{"compound": "HMe-amd adsorbed on Co/Si-terminated CoSi2(110)", "system": "HMe-amd: N,N'-dimethylacetamidine", "method": "rev-vdW-DF2", "shortest adsorbate-to-substrate N–Si bond distance [angstrom]": 1.77, "shortest adsorbate-to-substrate C–Si bond distance [angstrom]": 1.94, "shortest adsorbate-to-substrate N–Co bond distance [angstrom]": 2.10, "largest C-N bond length inside the adsorbate [angstrom]": 1.56, "intra-adsorbate C–C bond length [angstrom]": 1.52}